DFT results

## Li3Cu3SeS2 (Cmcm)
HSE06 results
calculated band gap: 1.98 eV

## Mg4Ti3O10 (P-1)
DD-RSH-CAM results
calculated band gap: 6.33 eV